Computed values

| Formula | Space group | Case | Method | Remark | WF [eV] |
|---|---|---|---|---|---|
| MoNbO4 | #119 | (100) slab, d_slab = 7.9 Å | HSE12s+SOC | - | 3.9 |
| PdSrP | #187 | (11-20) slab, d_slab = 8.2 Å | PBEsol | - | 3.5 |
| Nb2CSe2 | R-3m | sheet, 3 layers | MGGAC | doubtful: the differences between the cells may be largely numerical noise or rounding | 5.5 |
| Cu4Ag5 | #157 | (10-10) slab, d_slab = 16.5 Å | LDA | - | 4.7 |
| Al4Si | #87 | (101) slab, d_slab = 13.5 Å | TM | - | 4.2 |
| InRhZrMg | #216 | (110) slab, d_slab = 11.6 Å | r2SCAN+SOC | - | 3.9 |
| IrY3 | #62 | (010) slab, d_slab = 13.8 Å | r²SCAN | - | 2.9 |
| Hf4NbZn5 | P4/mmm | (101) surface, 9.8 Å film | PBEsol | - | 4.1 |